Simulation summary

K2Sc2Se3S (space group R3m) was studied in r²SCAN+rVV10, where its effective mass of the large electron polaron equals 1.044 m₀, its Fröhlich coupling constant for electrons equals 1.74, its large electron polaron binding energy equals 62.7 meV, its hole Fröhlich coupling constant α equals 1.70, its binding energy of the large hole polaron equals 59.8 meV and its average LO phonon energy equals 35 meV. rhombohedral Cu2InSr (space group #166) was studied in r2SCAN, where its magnetic moment per atom equals 0.0 μB/atom. monoclinic CH3NH3SnBr3 (space group #6) was studied in r²SCAN+rVV10, where its crystal density equals 3.25 g cm⁻³, its energy relative to competing phases equals 41 meV per atom and its energy of cohesion equals 3.39 eV/atom. ScNiAs (space group P63mc) was studied in r²SCAN+rVV10, where its magnetic moment per atom equals 0.0 μB/atom. Within r²SCAN+rVV10, Cs2Zn2Te5 (space group C2/m) is found to have a computed Eg of 1.1 eV. cubic CdMg2Pt (space group #225) (wavelength: 633, thickness: 10) was studied in PBE, where its C* equals 7, its flat-surface solar absorptance equals 22 %, its visible light transmittance of a film 10 nm thick equals 28 %, its width of the photon-energy interval showing hyperbolic behaviour equals 0.00 eV, its difference in reflectivity between polarization directions at a wavelength of 633 nm equals 0 points and its average C_abs/V of a small sphere in water (λ = 400–700 nm) equals 18.3 μm² per μm³. Within r²SCAN+rVV10, monoclinic Al2AsSe6Y (space group #7) is found to have a cell volume per atom of 27 Å3/atom. Within r2SCAN, tetragonal As2FeKZn (space group #119) is found to have an energy relative to competing phases of -18 meV per atom.